At the r2SCAN+rVV10 level, Pb2NaBr5 [#15] shows a net magnetization of 0.00 μB per atom. According to r2SCAN+rVV10, Nb10O23I4 [Cmm2] has a density ρ of 4.98 g/cm³, a formation energy ΔEcp relative to the most competing phases of 35 meV per atom and a cohesive energy of 6.35 eV atom⁻¹. According to hybrid DFT (HSE06), OsMg2H6 [#164] has a calculated minimum direct band gap of 4.12 eV. According to the learned potential PET-MAD, at its own relaxed structure and not DFT's, Li2GaBO4 [I-4] has an equilibrium volume predicted by a machine-learned interatomic potential of 8.88 Å³ per atom, a MLIP formation energy (MLIP-relaxed structures) of -2.369 eV atom⁻¹ and a ML-potential decomposition energy (negative if stable, all structures relaxed with the same potential) of 29 meV per atom. According to r2SCAN+rVV10, La3P2I [#164] has a formation energy per atom of -1.73 eV atom⁻¹. According to DFT (r2SCAN), HfTl2F6 [#164] has an ε(0) of 25.7. At the Boltzmann equation in PET-OMAD (on a structure that the potential relaxed and DFT didn't) level, Sc2SeS2 [#71] (temperature: 300) shows a phonon mean free path at 50% cumulative lattice thermal conductivity at 300 K (BTE, machine-learning potential) of 28.4 nm. At the hybrid DFT (HSE06) level, K3OCl [#221] shows a net magnetization of 0.00 μB per atom. At the hybrid DFT (HSE06) level, HfLiKS3 [#63] shows a calculated minimum direct band gap of 2.64 eV. According to DFT (r2SCAN), GaCaSiH [#129] has a formation energy per atom of -0.38 eV atom⁻¹. At the DFT (r2SCAN) level, TlAu3Ge [#99] shows an atomic volume of 22.5 Å³ per atom. According to the Bethe-Salpeter equation (on r2SCAN's bands), HgBaBO3 [#12] has a Bethe-Salpeter binding energy Eb of the first singlet exciton of 0.685 eV, a first bright exciton energy above S1 of 0.000 meV, an offset above S1 of the lowest singlet exciton that is not optically dark of 0.000 meV, a total oscillator strength per unit volume of the lowest-energy bright exciton of 1.15 per nm³, an oscillator strength of the first bright exciton along its strongest polarization direction of 3.4 per nm³ and an exciton singlet–triplet splitting of 567.0 meV. At the r2SCAN+rVV10 level, CaGeN [#129] (wavelength: 550, thickness: 20) shows a lowest principal plasma energy of 1.72 eV, a transparency bandwidth above the lowest plasmon energy of 0.00 eV, a reflectivity at 550 nm of 59 %, a plasmonic quality factor −ε1/ε2 at 550 nm of 0.00, a CIE L* of 81 and an a* (redness/greenness) of -3. At the DFT (r2SCAN) level, AlPdMg [#129] shows a solar-weighted absorptance of a planar surface of 22 %, a plasmonic quality factor −ε1/ε2 at 800 nm of 1.06, a reflectivity at 800 nm of 80 %, a visible light transmission (VLT) at 10 nm film thickness of 33 %, a reflectance contrast between polarisations at 800 nm of 3 points and a second-highest principal plasma energy divided by the highest of 1. At the DFT (PBEsol) level, CuPt2Li [#25] shows a line resistivity at 8 nm linewidth and 300 K (square cross-section) of 8.1 μΩ cm. At the DFT (r2SCAN) level, antifluorite dimagnesium germanide shows a calculated Kane energy parameter of the lowest vertical band-to-band transition of 14.91 eV. According to DFT (r2SCAN), r-boron monosulfide has a formation energy per atom of -0.47 eV atom⁻¹. According to DFT (r2SCAN), Pt3CaB2 [#191] has a formation energy per atom of -0.60 eV atom⁻¹. According to DFT (r2SCAN), Ti4La2KRbO12 [#38] has a density ρ of 5.39 g/cm³, a formation energy ΔEcp relative to the most competing phases of 6 meV per atom and a cohesive energy of 6.44 eV atom⁻¹. At the r2SCAN+rVV10 with independent particles and r2SCAN+rVV10's gap, where absorption reaches 1 per μm level, CdMgNa2P2 [#72] shows a threshold energy hν for an absorption coefficient of 1 per micron of 1.59 eV. According to r2SCAN+rVV10, Zn2Se4O9 [#2] has a calculated minimum direct band gap of 2.30 eV. At the r2SCAN+rVV10 level, B2F9P [#156] shows a density ρ of 1.86 g/cm³, a formation energy ΔEcp relative to the most competing phases of 56 meV per atom and a cohesive energy of 4.81 eV atom⁻¹. According to a learned potential, Reuss's bound at 300 K, on a structure that the potential relaxed and DFT didn't, Nb2TiGe2 [#127] has a Reuss bulk modulus at 300 K from a machine-learning interatomic potential of 170.1 GPa. According to DFT (r2SCAN), witherite (barium carbonate) [#62] has a formation energy per atom of -2.45 eV atom⁻¹. As measured, it has a formation enthalpy of -1216.3 kJ/mol (witherite, 298 K). At the r2SCAN, harmonic level, NiZnNa2O4 [#13] shows a lowest optical phonon frequency ω_opt(Γ) in r2SCAN (< 0 if imaginary) of 132 cm-1, a r2SCAN maximum zone-center phonon frequency without the nonanalytic correction of 584 cm-1, a min. cell-doubling phonon freq. (r2SCAN, imaginary as negative) of 85 cm-1, a softest unstable phonon frequency calculated with the r2SCAN functional (negative, or 0 if there is none) of 0 cm-1, an upper limit of the r2SCAN phonon spectrum of 623 cm-1 and an avg. phonon freq. (DFT, r2SCAN) of 344 cm-1. At the r2SCAN+rVV10 level, NaGeBr3 [R-3] shows a net magnetization of 0.00 μB per atom. At the PBEsol, quasi-harmonic to first order level, Mo2SmSi2C [#123] shows a PBEsol coefficient of linear thermal expansion (CLTE) at 300 K, averaged over the three axes of 7.5 ppm/K, a linear thermal expansivity α averaged from 300 K to 1000 K using the PBEsol functional of 8.4 ppm/K and a thermodynamic Gruneisen parameter γth from PBEsol at T = 300 K of 1.78. According to r2SCAN with spin-orbit coupling, indium sesquitelluride (In2Te3) [#44] has a single-axis share of the spin texture at the conduction band minimum in r²SCAN of 100 %, a CBM spin splitting (r2SCAN) of 7 meV, a single-axis spin fraction at the valence band edge in r²SCAN of 89 %, a spin splitting at the top of the valence band with the r2SCAN meta-GGA of 7 meV and a r²SCAN conduction-band-edge Rashba constant of 0.50 eV Å. At the r2SCAN with independent particles and r2SCAN's gap level, PdNa2Te2 [#36] (gap: own, wavelength: 2000, thickness: 500) shows an independent-particle electronic dielectric constant of 10.11. At the r2SCAN+rVV10 level, calcite-type AlBO3 [R-3c] shows a formation energy per atom of -3.02 eV atom⁻¹. According to DFT (r2SCAN), ordered Sn0.5Ge0.5I2 [#11] has a CBM effective mass of 0.27 mₑ. According to DFT (r2SCAN), MgNaK3Cl6 [#167] has an atomic volume of 26.3 Å³ per atom.